Calculated properties

Formula & Symmetry & Case & Theory & Remark & Result \\
\hline
a single W adatom on Cu(100) with Ti in a quarter of its top layer & - & - & DFT-PBEsol & not checked against measurements; the adatom is metastable, as it's lower once it enters or rearranges the surface; it may sink or react before it hops; the added element's arrangement is assumed & hopping diffusion barrier in the easiest direction 0.503 eV \\
β-Si$_3$N$_4$(0001) surface with 6.0 NH$_2$/nm² and 6.0 NH/nm² & - & reaction N-SiH2(NEt2)* + NH2 → N-SiH2(NEtCHMe)* + NH3 (hydrogen abstraction by a radical; following N-H* + SiH2(NEt2)2 → N-SiH2(NEt2)* + HNEt2; the grafted Si is bonded to one NH of the surface), simulation cell of area 1.50 nm² & r2SCAN+rVV10 & no other adsorption site was searched & zero-point correction to the adsorption energy before reaction 0.04 eV \\
Y adatom on Rh(100) & - & - & transition-state theory on RPBE with r2SCAN+rVV10's prefactor & the same calculation in r2SCAN+rVV10 missed its lab check on barriers & rate per path of hopping in the easiest direction (25 °C) 19000 s⁻¹; rate per path of hopping in the easiest direction (100 °C) 750000 s⁻¹; rate per path of hopping in the easiest direction (250 °C) 5.2e+07 s⁻¹; rate per path of hopping in the easiest direction (400 °C) 5.4e+08 s⁻¹ \\
alpha-quartz silicon dioxide & P3$_2$21 & Hf-Zr pair (Hf$_\text{Si}$–Zr$_\text{Si}$), most favourable atomic arrangement for each defect charge & DFT-r2SCAN & the pair may not be bound; depends on the cell's size; one charge would lose its carrier to a band; not checked against measurements & pressure coefficient of the transition level's height above the valence band (+1/0) 128 meV/GPa; pressure coefficient of the transition level's depth below the conduction band (+1/0) -35 meV/GPa \\
In-Ga-O in the amorphous phase (In:Ga at. ratio 1:2) & - & O atom (bonded to 2 In and 1 Ga; 2.77 Å from the defect) at interstitial H (charge -1; as H on metal; nearest metals Ga at 1.6 Å, Ga at 2.0 Å, Ga at 2.9 Å, Ga at 3.0 Å and In at 3.1 Å) & LAK on r2SCAN geometries & such values missed their lab check; a learned potential made the glass; usually not the lowest form at this charge & quadrupole coupling C_Q of ¹⁷O 4.77 MHz \\
hydrogen-covered 2×1 silicon (001) surface & - & band of the wag of SiH2 bonded to two Si (one mode per cell) at the reacting site before the step H* + H* → H2(g) (with both atoms from the first of two neighbouring top atoms that aren't dimerised (SiH-H and GeH-H); each site atom also has an outer H), simulation cell of 2.4 nm² & r2SCAN+rVV10 & not checked against measurements & infrared intensity (per cell, field normal to the surface) 0.0 km/mol \\
beta-silicon carbide & - & N-vacancy pair (N$_\text{C}$–V$_\text{Si}$), 3C polytype, charge -1, spin 1, about C3v symmetry, nucleus: Si with 4 C at 1.82 to 1.91 Å, 1.82 Å from the atom with the most spin, mean of 3 alike & DD-PBE0 on HSE06 geometries & the isotropic part lacks core polarization & isotropic ²⁹Si hyperfine coupling a 11.8 MHz; axial ²⁹Si hyperfine coupling b (A∥ = a + 2b) 0.10 MHz \\
reaction Mo(CH2CHCH2)Cp(CO)2* + O* → MoCp(CO)2* + CH2CH(CH2)O* on Mo(110) precovered with 4.6 O per nm² & - & A = 1.75 nm² & harmonic transition-state theory on optB88-vdW//rev-vdW-DF2 & the same calculation in rev-vdW-DF2 missed its lab check on clean surfaces' barriers; only an estimate, as no saddle converged; may be too fast, as any rise to the separated fragments isn't counted & log10 of the forward rate constant in s⁻¹ (200 °C, per site at unit coverages) -6.4; log10 of the forward rate constant in s⁻¹ (300 °C, per site at unit coverages) -2.9; log10 of the forward rate constant in s⁻¹ (400 °C, per site at unit coverages) -0.4 \\
the reaction Ru(CH3)Cp(CO)2* → Ru(CH2)Cp(CO)2* + H* on Ru(0001) precovered with 7.5 NH per nm² & - & 1.59 nm² cell & rev-vdW-DF2 & this method missed its lab check on clean surfaces' barriers; the layer has a lower arrangement that the search missed & activation barrier from the adsorbed reactant 1.02 eV; energy of the transition state relative to the gas-phase reactant -1.15 eV; energy of the transition state less that on the clean surface, both relative to the gas 1.37 eV \\
the gas-phase ligand exchange SiH2Cl2 + Si(CH3)3(N(CH3)2) → SiHCl2N(CH3)2 + SiH(CH3)3 & - & - & ωB97X-D3(BJ) & - & Si-N distance (new bond in the first product) 1.69 Å; Si-N Mayer bond order (new bond in the first product) 1.24; Hirshfeld charge on the Si in the first product 0.37 e; Si-H distance (new bond in the second product) 1.49 Å; Si-H Mayer bond order (new bond in the second product) 0.94; Hirshfeld charge on the Si in the second product 0.36 e \\
diamond-cubic germanium & Fd$\bar{3}$m & I substitutional (I$_\text{Ge}$), charge state +1 & DFT-r2SCAN & rough, as its electronic state depends on the k-points & distance from I to Ge (the nearest Ge) 2.89 Å; distance from I to Ge (the 2nd to 4th nearest Ge) 2.91 Å \\
Ge monovacancy in the vicinity of the Si$_{0.5}$Ge$_{0.5}$(001)/SiO$_2$ interface with Si$_{0.5}$Ge$_{0.5}$ epitaxially strained to Si & - & 9.0 angstroms inside the Si$_{0.5}$Ge$_{0.5}$ from interface 2, at a site with 2 Ge and 2 Si bonds & DFT-HSE06 & one site in one model; the defect moves or rebonds away from this site; this method missed its lab check & isotropic Si-29 hyperfine coupling of the atom with the most spin (charge state -3) -386.7 MHz \\